1. spinel cadmium indium selenide, neutral Cd vacancy defect, 28-atom cell, chemical potentials of the pure elements: TM (remark: doubtful: it includes the strain energy of another functional's geometry) E_f 2.90 eV
2. Y8GaGe3Te4 (space group R-3m, rhombohedral), neutral antisite Ge on the Te sublattice (site 2 of 2), 32-atom cell, chemical potentials of the pure elements: vdW-DF3-opt2 (remark: doubtful: it includes the strain energy of another functional's geometry) E_f 2.26 eV
3. Na4MgSi2Se6 (space group C2), neutral Na vacancy (site 3 of 4), 26-atom cell, from the pure elements: DFT-LDA (remark: doubtful: it includes the strain energy of another functional's geometry) E_f 3.08 eV
4. silicon (space group P2221, orthorhombic), neutral H at an interstitial site, 72-atom cell, chemical potentials of the pure elements: SevenNet-l3i5 (machine-learned potential) E_f 0.44 eV